Compound  Symmetry  System  Method  Remark  Result
wurtzite AlN  P63mc  Mo on Al's site, charge +1, spin 1, about C3v symmetry, nucleus: Al with 4 N at 1.86 to 1.92 Å, 3.0 Å from the atom with the most spin, mean of 3 alike  r²SCAN on HSE06 geometries  -  ²⁷Al nuclear quadrupole coupling constant (NQCC) 5.80 MHz; atomic spin population (Voronoi partitioning) 0.011 electrons
wurtzite indium nitride  -  manganese at the indium position  HSE  a further charge may be stable; this method missed its lab check  most positive thermodynamically stable charge state 2 e; lowest charge state that is stable 0.00 e
B1 magnesium oxide  -  lithium–nitrogen defect pair (Li_{Mg}–N_{O}), charge +1, spin 1/2, about C1 symmetry, nucleus: Mg with 5 O at 2.04 to 2.12 Å and 1 N at 2.32 Å, 2.32 Å from the atom with the most spin, mean of 2 alike  PBEsol on HSE06 geometries  this charge is never the stable one; the isotropic part lacks core polarization  isotropic HFCC of magnesium-25 -2.45 MHz; anisotropic ²⁵Mg hyperfine coupling constant b (A∥ = a + 2b) -0.99 MHz
α-Al2O3  R-3c  Ta on Al's site, charge -1, spin 3/2, about C3 symmetry, nucleus: Al with 6 O at 1.81 to 1.98 Å, 3.55 Å from the atom with the most spin, mean of 3 alike  r²SCAN on HSE06 geometries  -  ²⁷Al nuclear quadrupole coupling constant (NQCC) -4.25 MHz; atomic spin population (Voronoi partitioning) 0.005 electrons
Mo(N(CH3)2)4 adsorbed on Si-terminated tetragonal MoSi2(112)  -  -  r²SCAN+rVV10//rev-vdW-DF2  the same calculation in rev-vdW-DF2 missed its lab check; some starts fell apart, so it may be short-lived  E_ads (negative if bound) -3.42 eV; ΔE_form (ref. Mo(s), CH₄(g), NH₃(g), H₂(g)) 6.82 eV
a bilayer of WSSe (Se-W-S from the bottom) on WSSe (S-W-Se from the bottom) in AbA AbA stacking  -  at +2% biaxial strain, sites lettered from the bottom, anions in capitals  HSE06-D3(BJ) on r²SCAN+rVV10 geometries  not checked against measurements; sensitive to the layer spacing, which this method didn't relax  E − E(AbA BcB) 133.84 meV per unit cell
amorphous In-Ga-Zn oxide (In:Ga:Zn = 2:1:3)  -  In atom (with a share of the trapped electrons; neighbours O at 2.25, 2.27, 2.31, 2.36 and 2.41 Å; nearest metal Zn at 3.03 Å; 1.91 Å from the defect) at an O vacancy (charge 0; the missing O was bonded to 3 In; nearest metals In at 1.9 Å, In at 2.0 Å, In at 2.6 Å, Ga at 2.7 Å and Ga at 3.2 Å)  r²SCAN ΔSCF  not checked against measurements; a learned potential made the glass  In 3d core-level binding energy shift relative to the In average in the defect-free film -0.37 eV
vanadium aluminum carbide  P6₃/mmc  rhenium at the vanadium position  r²SCAN  -  local magnetic moment on Re 0 μB; V_rel 1.6 Å³; closest Re-C contact 2.07 Å
aqueous-phase scission of the silicon–oxygen bond in SiF₃-OSiH₃ (a molecular model for SiO₂) by the HF₂⁻ ion  -  explicit solvation by 2 further H2O, 1 mol dm⁻³ etchant, associative mechanism as an alternative to the lowest route found  LC-ωPBE-D3(BJ)/SMD//B3LYP-D4  this method missed its lab check; rough, as a constrained structure stands in for a saddle  Gibbs free energy barrier at 25 °C (largest rise from the reactants or any preceding minimum) 31.4 kJ mol⁻¹
HfNF₃ adsorbate on the Hf/N-terminated HfN(100) facet  -  -  rev-vdW-DF2  -  net Bader charge of the adsorbate -1.49 e; adsorbate-induced work function change, one adsorbate per 1.03 nm² 0.49 eV; top harmonic vibrational frequency of the adsorbed species 768 1/cm
cubic diamond (carbon)  -  substitutional tungsten atom, charge -1, spin 1/2, about D2d symmetry, nucleus: C with 4 C at 1.50 to 1.56 Å, 2.6 Å from the atom with the most spin, mean of 8 alike  HSE  -  smallest-magnitude principal value of the ¹³C hyperfine tensor 10.1 MHz; ¹³C hyperfine tensor eigenvalue with the second-largest absolute value 10.6 MHz; largest-magnitude principal component of the carbon-13 HFC tensor 14.2 MHz; core polarisation term of the ¹³C isotropic HFCC -0.57 MHz
amorphous phase of In-Ga-Zn-O with 5:1:3 cation stoichiometry  -  O atom (bonded to 4 In; 2.89 Å from the defect) at an O vacancy holding one H (charge -1; as H on metal; the missing O was bonded to 2 In and 2 Zn; nearest metals Zn at 1.7 Å, Zn at 2.0 Å, In at 2.3 Å, In at 2.4 Å and Ga at 3.5 Å)  LAK on r²SCAN geometries  such values missed their lab check; a learned potential made the glass; it may ionize in a larger cell; metals trap two of the electrons, and in HSE06 such forms are almost never as stable as charge +1  C_Q(¹⁷O) -2.99 MHz
4H-silicon carbide  -  gold at the silicon position, 4H polytype, charge 0, spin 3/2, on the hexagonal site of Si, about C3v symmetry, nucleus: C with 4 Si at 1.88 to 1.89 Å, 4.77 Å from the atom with the most spin, mean of 3 alike  r²SCAN on HSE06 geometries  in a test radical the isotropic part was over 25% off the all-electron value  ¹³C Fermi contact term a 5.76 MHz; ¹³C anisotropic hyperfine parameter b (A∥ = a + 2b) 1.32 MHz
the reaction CH3CN* → CH2CN* + H* on Al/Co-terminated CoAl(110) precovered with 14.3 Al per nm²  -  0.91 nm² cell  RPBE//rev-vdW-DF2  -  reaction barrier measured from the adsorbed reactant 1.06 eV; reverse activation barrier from the separately adsorbed products 1.83 eV; saddle-point energy with respect to the gaseous reactant 0.51 eV; TS energy shift, covered minus clean surface, gas-referenced 0.17 eV
CH₂C(CH₂)N surface species on NiSi(010) with Ni and Si in the outermost layer (axis lengths b < a < c)  -  -  r²SCAN+rVV10//rev-vdW-DF2  the same calculation in rev-vdW-DF2 missed its lab check  energy of formation from CH₄(g), NH₃(g) and H₂(g) 2.42 eV
the gas-phase oxidative addition Ru(CH2CHCH2)2 + H2O → RuH(CH2CHCH2)2(OH)  -  -  ωB97X-D3(BJ)  -  charge on the ruthenium centre in the product by Hirshfeld partitioning 0.45 e
surface obtained by adding 8.4 S atoms per nm² to bare Cu(110)  -  recoil ejection of S from the surface, primary knock-on atom S in the topmost position, 4 S–Cu bonds to the slab, directed along the normal toward vacuum, 0.72 nm² cell, 0 K  r²SCAN  -  average S-Cu bond length to the surface before the kick 2.27 Å; Bader effective charge of the struck sulfur atom before momentum transfer -0.64 e; avg. Bader charge (bonded Cu neighbors, pre-kick) 0.37 e
gold  Fm3̄m  vacancy-assisted tungsten migration, replacing gold, with a gold-site vacancy as its partner  optB86b-vdW on r²SCAN geometries  the same calculation in r2SCAN missed its lab check on differences between solutes  Q with thermal equilibrium vacancies 2.27 eV; Ea for diffusion at constant cv 1.66 eV
cubic yttrium oxide  Ia3̄  germanium–zirconium defect pair (Ge_{Y}–Zr_{Y}), charge +1, spin 1/2, on the Y site with 6 O at a mean 2.28 Å and the Y site with 6 O at a mean 2.28 Å, about C1 symmetry, nucleus: O with 1 Ge at 1.90 Å and 3 Y at 2.37 to 2.52 Å, 1.9 Å from the atom with the most spin  HSE  this charge is never the stable one  local p-channel spin population (PAW-sphere projection) 0.097 electrons
amorphous InGaZnO₄ quenched at 3 K/ps  -  hydroxyl's H at interstitial H (charge -1; with two electrons trapped on metals)  HSE06 on r²SCAN geometries  such values missed their lab check, which had only other elements; a learned potential made the glass; some sites may ionize in a larger cell; some sites aren't minima in HSE06; most sites include a lasting rearrangement of the glass; most sites are probably less stable than at charge +1  average absolute value of C_Q(²H) across 33 sites 0.237 MHz; unsigned quadrupolar coupling C_Q of the ²H nucleus, lowest value among 33 sites 0.136 MHz; magnitude of the ²H NQCC C_Q, highest of 33 sites 0.313 MHz; 1σ scatter of absolute ²H C_Q values over 33 sites 0.050 MHz; avg. absolute ²H QCC (C_Q, 4 sites, attached O bonded to 1 Ga + 1 Zn) 0.217 MHz; avg. absolute ²H QCC (C_Q, 4 sites, attached O bonded to 2 In + 1 Zn) 0.242 MHz
dimerized Si(100) (2×1) with a monolayer of Cl, one on each dimer atom  -  O atom (bonded to 2 Si of the surface) of reacted SOCl2 (split into Cl2S (with no bond to the surface) and O (on Si)), 0.85 nm⁻² coverage  r²SCAN ΔSCF on r²SCAN+rVV10 geometries  not checked against measurements; other products may be lower  O 1s core-level shift (CLS) from the line of O bound to S in gas-phase SOCl₂ -2.12 eV; O 1s CLS in the initial-state approximation, relative to O bonded to S in isolated SOCl₂ molecules -0.25 eV; final-state effect on the O 1s core-electron binding energy shift from O bonded to S in gaseous SOCl₂ -1.87 eV
clean InAs(110) surface  -  reaction Zn (adatom) + In (top layer) → Zn (top layer) + In (adatom) (incorporation of an adatom), lateral cell area of 1.57 nm²  RPBE//r²SCAN+rVV10  not checked against measurements  reaction energy for incorporation (negative = exothermic) -0.48 eV
low-cristobalite SiO₂(101) (single-silanol coverage: 4.9 nm⁻²)  -  band of the Si-O stretch of OH bonded to Si (mixed with the motion of the slab's own bonds; 2 modes per cell) at the reacting site before the step O-SiH2I* + H2O → O-SiH2(OH)* + HI (earlier: SiH2I2 binds at O-H and loses I as HI), A_cell = 1.6 nm²  GGA-PBEsol  not checked against measurements; rough, from few k-points  IIR per cell (in-plane, x + y) 39 km/mol
clean (100) surface of cubic TaN after uptake of 7.8 F atoms/nm²  -  removal of one surface atom as TaF5(g), A = 0.77 nm² per surface cell  rev-vdW-DF2//r²SCAN+rVV10  not checked against measurements; an upper bound; r2SCAN+rVV10's magnetism here may be an artefact; the starting surface has a lower form  energy required for removal at the least strongly held site found, any ligands being taken from the surface 4.07 eV